First-principles data

| Compound | Symmetry | Case | Method | Remark | Surface energy [J/m²] |
|---|---|---|---|---|---|
| La2OsGe2 | Cmcm | (010) surface | r2SCAN+rVV10 | - | 0.67 |
| CsLi3Pt6 | P-31m | (0001) surface, another cut | r2SCAN meta-GGA | - | 0.60 |
| tetragonal MoTi4SiSb2 | I4/mcm | (321) face | r2SCAN meta-GGA | - | 1.57 |
| L12 Rh3Nb | - | (111) face | r2SCAN+rVV10 | - | 2.91 |
| rhombohedral MgNaCl3 | R-3 | (01-15) face | r2SCAN+rVV10 | perhaps lowered by a distortion | 0.31 |
| L12 Pt3Ni | - | (111) face | DFT (PBE) | - | 1.60 |
| CsMgP | P4/nmm | (001) surface | r2SCAN+rVV10 | - | 0.17 |
| tetragonal lutetium monosilicide | I4_1/amd | (001) face | DFT (PBE) | - | 1.14 |
| ThNiSn | F-43m | (110) surface, no spin | r2SCAN+rVV10 | - | 1.68 |
| tetragonal MgYb2Si2 | P4/mbm | (100) face | r2SCAN+rVV10 | - | 1.55 |
| tetragonal perovskite lead titanium oxide | - | (102) face | r2SCAN+rVV10 | - | 1.10 |
| orthorhombic PtCaGe | Pnma | (210) face | r2SCAN meta-GGA | - | 1.02 |
| wurtzite AlP | P63mc | (10-10) surface | r2SCAN+rVV10 | - | 1.04 |
| cubic Rh2BeO4 | Fd-3m | (211) face | r2SCAN meta-GGA | - | 1.81 |
| trigonal Al4Co2Ca3Si7 | P-3m1 | (11-20) face, ISPIN = 1 | r2SCAN meta-GGA | - | 1.11 |
| orthorhombic nickel disulphide | Pnnm | (110) face | r2SCAN meta-GGA | may be polar | 0.80 |